hexagonal magnesium monosulfide (space group P6₃mc, hexagonal) ((0001) plane strained biaxially by -1.5%) was studied in DFT-PBEsol, where its lattice constant a equals 3.941 Å, its lattice constant c equals 26.35 Å, its density equals 2.112 g/cm³, its mean distance to the nearest neighbour equals 2.430 Å, its shortest distance from Mg to its first shell of neighbours equals 2.427 Å and its longest distance from Mg to its first shell of neighbours equals 2.444 Å. Measurements on unstrained MgS (cubic, Fm-3m) find a density of 2.68 g/cm³ (298 K).